{"compound": "low-density amorphous structure of InGaZnO₄ at 5.24 grams per cubic centimetre", "system": "O atom (bonded to 1 In and 2 Ga; 2.88 Å from the defect) at an O vacancy holding one H (charge -1; as H on metal; the missing O was bonded to 2 In and 1 Ga; nearest metals Ga at 1.8 Å, In at 2.2 Å, In at 2.5 Å, Ga at 3.2 Å and In at 3.5 Å)", "method": "r²SCAN", "remark": "such values missed their lab check; a learned potential made the glass; metals trap two of the electrons, and in HSE06 such forms are almost never as stable as charge +1; includes a lasting rearrangement of the glass", "electric quadrupole coupling constant C_Q of the O-17 nucleus [MHz]": 5.12, "electric-field-gradient (EFG) asymmetry η": 0.18}
{"compound": "gas-phase dissociative ionization e⁻ + BH2Me → BH2 + CH3⁺ + 2 e⁻", "method": "CCSD(T)//ωB97X-D3(BJ)", "remark": "not checked against measurements", "minimum energy thermochemically required for the reaction at 0 K [eV]": 14.27}
{"compound": "CuCl(110)", "system": "ligand transfer Cl* + Hacac → acac* + HCl, which hands acac to a top Cu atom (originally bonded to 3 Cl), 1.60 nm² cell", "method": "rev-vdW-DF2//r2SCAN+rVV10", "remark": "not checked against measurements; the whole slab distorted, so it may not be the real surface", "energy of adsorption before the reaction step (negative if bound) [eV]": -0.70, "energy of the adsorbed product state with respect to the separated reactants [eV]": 0.74, "ΔE_rxn (separated reactants → separated products, lowest-energy surface configuration found) [eV]": 0.75}
{"compound": "HF-modified hydroxylated α-quartz SiO₂(0001), starting from 9.7 geminal silanols per nm² and adsorbing 0.7 HF per nm²", "system": "surface unit cell of 1.44 nm²", "method": "r2SCAN+rVV10", "mean q_Bader(O) before modification, lifted surface O bonded to 1 added H atoms [e]": -1.50, "post-modification mean Bader charge, lifted surface O bonded to 1 added H [e]": -1.20}